Computed values

We ran r²SCAN+rVV10 on a surface Ir atom (bonded to 9 Ir, and to N of the adsorbate; 0.1 Å above the adsorbate-free surface's top heavy atom; one of 2 alike) beside intact adsorbed benzotriazole on bare Ir(111) surface (surface coverage 0.98 nm⁻²) and found that its Ir-Ir bond length (min) is 2.67 Å, its largest bond length d(Ir–Ir) is 2.77 Å and its Ir(surface)-N(adsorbate) bond distance is 2.17 Å.

We ran harmonic transition-state theory on RPBE//rev-vdW-DF2 on NH2* + O* → NH* + OH* on NiAl(110) (Al/Ni termination) (remark: a lower minimum lies just before the saddle) and found that its log10 of the forward rate constant in s⁻¹ at 200 °C, per site at unit coverages is 1.9, its log10 of the forward rate constant in s⁻¹ at 300 °C, per site at unit coverages is 3.9 and its log10 of the forward rate constant in s⁻¹ at 400 °C, per site at unit coverages is 5.2.

We ran rev-vdW-DF2 on gaseous Al2(OtBu)2(Me)2Cl2 (from the crystal with space group P21/c, 2 formula units per primitive cell, hypothetical packing copied from the Ga analogue) and found that its magnitude of the molecular dipole is 0.00 D, its average length of the Al–Cl bonds is 2.145 Å, its average length of the Al–O bonds is 1.846 Å and its average length of the Al–C bonds is 1.949 Å.

We ran r²SCAN with semicore states on an O atom (bonded to 3 In and 1 Zn at 1.95 to 2.25 Å) in amorphous InGaZnO4 of low density (4.75 g/cm³) (defect-free, quenched sample 3) (remark: such values missed their lab check; a learned potential made the glass) and found that its electric quadrupole coupling constant C_Q of the O-17 nucleus is 2.72 MHz.

We ran B3LYP-D4/C-PCM on the reaction of HCl with TaO(OH)2–OTaO(OH)2 (model compound for Ta2O5) that cleaves the Ta–O linkage in aqueous solution (3 more waters included explicitly, 1 mol dm⁻³ etchant with its components already associated, metal first takes up the new ligand) (remark: this method missed its lab check; rough, as its top isn't a saddle; the metal has fewer neighbors than in many solids, so may react far more easily than its film; the metal may hold too few waters; ωB97M-V's barriers on metals are below measured ones; forms with a further bridge, which can be much lower, were left out) and found that its ΔG(lower → upper point) at T = 25 °C using the barrier-determining pair from ωB97M-V is 39.8 kJ/mol.

When Fe substituting for Ti at the 180° domain wall on (100) in tetragonal BaTiO3 (under SrTiO3 epitaxial constraint on a and b, charge state -1, defect at (0.5, 0.5, 0.5) in paraelectric-cell coordinates, wall area per defect 65 Å², wall advancing as a flat plane) is calculated with r²SCAN on r²SCAN+rVV10 geometries (remark: not checked against measurements), the domain-wall motion barrier without the defect, for the same wall area is 0.312 eV.

When an O atom (bonded to 1 In, 1 Ga and 2 Zn; 2.79 Å from the defect) at an O vacancy holding one H (charge -1; as H on metal; the missing O was bonded to 1 In, 1 Ga and 1 Zn; nearest metals Zn at 1.5 Å, Ga at 1.6 Å, In at 2.4 Å, Ga at 3.1 Å and Zn at 3.3 Å) in amorphous In-Ga-Zn oxide (In:Ga:Zn = 1:3:2) is calculated with r²SCAN (remark: such values missed their lab check; a learned potential made the glass; the structure isn't a minimum in HSE06; metals trap two of the electrons, and in HSE06 such forms are almost never as stable as charge +1), the electric quadrupole coupling constant C_Q of the O-17 nucleus is 1.52 MHz and the asymmetry parameter of the nuclear quadrupole interaction is 0.48.

We ran LAK on r²SCAN geometries on an O atom (bonded to 4 In; 3.02 Å from the defect) (the higher in coupling of 2 such) at an O vacancy (charge +2; the missing O was bonded to 4 In; nearest metals In at 2.1 Å, In at 2.3 Å, In at 2.7 Å, In at 2.9 Å and In at 3.2 Å) in amorphous InGaZnO_x (In/Ga/Zn molar ratio 10/1/1) (remark: such values missed their lab check; a learned potential made the glass) and found that its electric quadrupole coupling constant C_Q of the O-17 nucleus is 3.09 MHz.

We ran r²SCAN+rVV10 on the TaC/o-ZrO2/TaC stack in short circuit ((001)-oriented Pca2_1 film, C-terminated (111) electrodes) (single-domain film with 8 cation layers, abrupt contacts to rock-salt TaC strained to the film's lattice, zero of polarization at cubic fluorite, first layer at the contact that the polarization points away from) (remark: not checked against measurements; an electrode reconstructed) and found that its Fermi-level density of states of cation layer 7 is 0.0023 per eV per cation and its Fermi-level density of states of cation layer 8 is 0.038 per eV per cation.

We ran B2GP-PLYP-D3(BJ)//ωB97X-D3(BJ) on the gas-phase dissociative electron attachment e⁻ + ZnCl(dmae) → Zn(dmae) + Cl⁻ (dmae: 2-dimethylaminoethoxo) (remark: not checked against measurements) and found that its 0 K thermochemical limit for the reaction is 1.16 eV.

When gaseous Ge(OH)(hfac) (name: (hexafluoroacetylacetonato)(hydroxo)germanium) is calculated with B2GP-PLYP-D3(BJ)//ωB97X-D3(BJ) (remark: not checked against measurements), the first vertical ionization energy is 9.97 eV, the AIE is 9.08 eV, the vertical electron affinity is 1.38 eV, the adiabatic EA is 2.10 eV and the vertical electron detachment energy of the anion is 2.68 eV.

We ran rev-vdW-DF2 on NHN adsorbed on Mo/N-terminated β-Mo2N(001) (remark: this method missed its lab check) and found that its formation energy ΔE_f with respect to gaseous NH3 and H2 is 0.02 eV.

We ran DFT-LDA on a MoS2/WS2/WS2 trilayer with AbA BaB AbA stacking (bottom to top) (bottom-up stacking notation, uppercase anions, strained into a commensurate 1×1 cell) (remark: not checked against measurements) and found that its van der Waals gap between the facing atomic planes of layers 1 and 2 from the bottom is 2.938 Å and its van der Waals gap between the facing atomic planes of layers 2 and 3 from the bottom is 2.950 Å.

We ran r²SCAN with spin–orbit coupling on RhNiP in P-62m (relaxed using the r2SCAN functional) and found that its G/A (ballistic) across (0001) is 0.404 ×10¹⁵ S/m², its G/A (ballistic) across (10-10) is 0.406 ×10¹⁵ S/m², its G/A (ballistic) across (11-20) is 0.408 ×10¹⁵ S/m² and its G/A (ballistic) across (10-11) is 0.406 ×10¹⁵ S/m².

We ran optB86b-vdW on a 5-layer stack of MoS2 in AbA BcB AbA BaB CbC stacking (sites lettered from the bottom, anions in capitals) (remark: not checked against measurements) and found that its lattice constant a (taken from the isolated layer and kept fixed) is 3.161 Å, its binding energy per pair of adjacent layers is 25.26 meV/Å^2, its out-of-plane potential difference (top minus bottom, in vacuum) is 59.2 mV and its out-of-plane 2D polarisation (positive upwards) is 0.524 pC/m.

When the gas-phase dissociative ionization e⁻ + SnMe2Cl2 → SnMeCl2 + CH3⁺ + 2 e⁻ is calculated with ωB97M-V//ωB97X-D3(BJ) (remark: not checked against measurements), the 0 K thermochemical limit for the reaction is 12.65 eV.